DFT results

[r2SCAN+rVV10 on rescaled rev-vdW-DF2 geometries] Sn_Rh in Rh(111) (site depth 4.3 Å) (remark: the same calculation in rev-vdW-DF2 missed its lab check on pure metals; the slab may have a lower magnetic state): formation energy of substitutional Sn on the Rh site (relative to bulk solid α-Sn and Rh) = -0.54 eV
[RPBE on rescaled rev-vdW-DF2 geometries] Cu_Mo in MoSi2(112) (tetragonal, Si-terminated, site depth 1.1 Å) (remark: the same calculation in rev-vdW-DF2 missed its lab check on pure metals; metastable, as a structure with a displaced host atom lies lower): substitutional energy of Cu at the Mo site (μ_Cu and μ_Mo from the pure solids) = 2.34 eV, seg. energy (ref. like site at depth 5.0 Å, negative favors this site) = -0.49 eV
[rev-vdW-DF2] Cu in place of one Mo atom in the top plane of the stepped Mo(321) surface (remark: this method missed its lab check on pure metals; run without spin, though it may be magnetic): substitutional energy of Cu at the Mo site (μ_Cu and μ_Mo from the pure solids) = -0.27 eV, seg. energy (ref. like site at depth 4.0 Å, negative favors this site) = -1.34 eV
[rev-vdW-DF2] Si substituting for one Ni atom at a depth of 2.1 Å in Al/Ni-terminated NiAl(110) (remark: this method missed its lab check on pure metals): E_sub (Si from Si(s), Ni to FM Ni(s)) = 1.57 eV, seg. energy (ref. like site at depth 4.2 Å, negative favors this site) = -0.60 eV
[BEEF-vdW on rescaled rev-vdW-DF2 geometries] Mg in place of one Ir atom 0.7 Å below the stepped Ir(211) surface (remark: the same calculation in rev-vdW-DF2 missed its lab check on pure metals): substitutional energy of Mg at the Ir site (μ_Mg and μ_Ir from the pure solids) = -1.51 eV, seg. energy (ref. like site at depth 4.6 Å, negative favors this site) = -1.01 eV